Computed values

formula & system & method & remark & transition level above valence band of amorphous Si3N4 (-1/-2) [eV] \\
\hline
an N vacancy near the interface of SiO2 on Si3N4 & 6.2 Å into the amorphous Si3N4 from interface 2, at a site bonded to 3 Si & r²SCAN & one site in one model; a metastable level in HSE06; the same calculation in HSE06 missed its lab check & 2.46 \\